First-principles data

crystal & case & theory & remark & m_Hirshfeld(Bi) [μ_B] & total magnetic moment [μ_B] \\
\hline
Bi (single atom) / free-standing pristine 1L 1T-ZrS2 & at the top of the penetration barrier & r2SCAN+rVV10 & the spin state depends on the k-mesh & 0.04 & 1 \\